1. TiInC [Pmmn]: r2SCAN density 6.28 g/cm³, cohesive energy 5.53 eV/atom, states at Fermi level 0.24 per eV per atom
2. orthorhombic intermetallic SrGa₂Sn₃ [Pnma, no. 62]: r2SCAN density 5.62 g/cm³, energy above competing phases 40 meV/atom, cohesive energy 3.19 eV/atom
3. triclinic FeSeCl₇ [P1, no. 1]: r2SCAN+U+rVV10 density 2.66 g/cm³, energy above competing phases 19 meV/atom
4. Ag2InI5 [C2]: r2SCAN density 4.95 g/cm³, energy above competing phases 34 meV/atom, cohesive energy 2.26 eV/atom
5. monoclinic Ca₅CAs₂ [C2/m, no. 12]: r2SCAN density 2.91 g/cm³, energy above competing phases 95 meV/atom, cohesive energy 3.81 eV/atom, states at Fermi level 0.12 per eV per atom
6. rhombohedral Ba₂Sr₂MnFeTaWO₁₂ [R3, no. 146]: r2SCAN density 7.04 g/cm³, energy above competing phases 16 meV/atom, cohesive energy 6.13 eV/atom
7. monoclinic La₃Co₂C₃ (lanthanum cobalt carbide) [Pm, no. 6]: r2SCAN density 6.55 g/cm³, energy above competing phases 135 meV/atom, cohesive energy 5.63 eV/atom, states at Fermi level 0.40 per eV per atom
8. triclinic Sn₅Si (tin silicide) [P1, no. 1]: r2SCAN density 5.26 g/cm³, energy above competing phases 44 meV/atom, cohesive energy 3.45 eV/atom, states at Fermi level 0.01 per eV per atom
9. hexagonal Ni₂InSb₃ (nickel indium antimonide) [P6̄m2, no. 187]: r2SCAN+rVV10 density 7.90 g/cm³, energy above competing phases 238 meV/atom, cohesive energy 3.49 eV/atom, states at Fermi level 0.62 per eV per atom
10. cubic intermetallic Ni₇Cu [Fm3̄m, no. 225]: r2SCAN density 9.29 g/cm³, energy above competing phases 28 meV/atom, cohesive energy 4.53 eV/atom, states at Fermi level 1.11 per eV per atom
11. NiFe2Se3 [P-1]: r2SCAN+rVV10 density 5.74 g/cm³, energy above competing phases 44 meV/atom, cohesive energy 4.13 eV/atom
12. orthorhombic InW₂N₅ (indium tungsten nitride) [Pbam, no. 55]: r2SCAN density 7.58 g/cm³, energy above competing phases 96 meV/atom, cohesive energy 5.57 eV/atom
13. monoclinic Hf₇Si (hafnium silicide) [C2/m, no. 12]: r2SCAN density 12.64 g/cm³, energy above competing phases 51 meV/atom, cohesive energy 6.39 eV/atom, states at Fermi level 0.58 per eV per atom
14. Be4SnS4 [Imm2]: r2SCAN+rVV10 density 3.24 g/cm³, energy above competing phases 132 meV/atom, cohesive energy 4.45 eV/atom, states at Fermi level 0.07 per eV per atom
15. monoclinic Ti₇Ge (titanium germanide) [C2/m, no. 12]: r2SCAN density 4.99 g/cm³, energy above competing phases 73 meV/atom, cohesive energy 4.76 eV/atom, states at Fermi level 0.75 per eV per atom
16. monoclinic Cu₂Ni₂O₅ (copper nickel oxide) [C2/m, no. 12]: r2SCAN+U density 6.17 g/cm³, states at Fermi level 0.133 per eV per atom
17. Sr2LaGaS5 [P21/c]: r2SCAN density 4.08 g/cm³, energy above competing phases 52 meV/atom, cohesive energy 4.80 eV/atom
18. SiO2 [R-3m], no spin: r2SCAN+rVV10 density 2.30 g/cm³, cohesive energy 6.52 eV/atom; vs observed: SiO2 (amorphous, fused quartz fiber): density = 2.2 g/cm³; SiO2 (phase not stated): cohesive energy = 433 kcal/mol
19. rhombohedral Cu₃NiO₆ (copper nickel oxide) [R3̄, no. 148]: r2SCAN+U density 5.91 g/cm³, energy above competing phases 66 meV/atom, states at Fermi level 0.19 per eV per atom
20. tetragonal Ti₂O₃(SO₄) [I4/mcm, no. 140]: r2SCAN+rVV10 density 3.47 g/cm³, energy above competing phases 208 meV/atom, cohesive energy 5.68 eV/atom
21. trigonal B₁₁O₃S₉ [P3, no. 143]: r2SCAN+rVV10 density 2.49 g/cm³, energy above competing phases 27 meV/atom, cohesive energy 5.51 eV/atom
22. orthorhombic YMoN₂ (yttrium molybdenum nitride) [Pnma, no. 62]: r2SCAN density 7.37 g/cm³, cohesive energy 6.14 eV/atom, states at Fermi level 0.076 per eV per atom
23. tetragonal Nb₂VO₃ (niobium vanadium oxide) [P4/mmm, no. 123]: r2SCAN density 6.67 g/cm³, energy above competing phases 38 meV/atom, cohesive energy 6.54 eV/atom, states at Fermi level 0.40 per eV per atom
24. monoclinic Tb₂Mn₂O₅ (terbium manganese oxide) [Cm, no. 8]: r2SCAN density 6.64 g/cm³, energy above competing phases 161 meV/atom
25. tetragonal CaGa₂Te₄ (calcium gallium telluride) [I422, no. 97]: r2SCAN density 5.16 g/cm³, cohesive energy 3.20 eV/atom
26. Sc2Rh3Ga9 [C2/c]: r2SCAN density 7.72 g/cm³, energy above competing phases -37 meV/atom, cohesive energy 4.26 eV/atom, states at Fermi level 0.31 per eV per atom
27. tetragonal LiV₃O₄ (lithium vanadium oxide) [P4₁22, no. 91]: r2SCAN+U density 4.95 g/cm³
28. trigonal Th₈SbAs₃O₄N₄ [P3m1, no. 156]: r2SCAN+rVV10 density 9.55 g/cm³, cohesive energy 7.17 eV/atom
29. monoclinic intermetallic BaCo₄Pt₂ [C2/m, no. 12]: r2SCAN density 10.31 g/cm³, energy above competing phases 96 meV/atom, cohesive energy 4.89 eV/atom, states at Fermi level 0.51 per eV per atom
30. AgSnTe2 [R-3m]: r2SCAN+rVV10 density 7.35 g/cm³, energy above competing phases -26 meV/atom, cohesive energy 3.12 eV/atom, states at Fermi level 0.22 per eV per atom
31. Ir2VO7 [Pna21]: r2SCAN+rVV10 density 8.72 g/cm³, energy above competing phases 30 meV/atom, cohesive energy 5.45 eV/atom, states at Fermi level 0.32 per eV per atom
32. hexagonal Sc₁₁ZrCo₇B₁₆ (scandium zirconium cobalt boride) [P6/mmm, no. 191]: r2SCAN density 4.78 g/cm³, energy above competing phases 80 meV/atom, cohesive energy 5.85 eV/atom, states at Fermi level 0.35 per eV per atom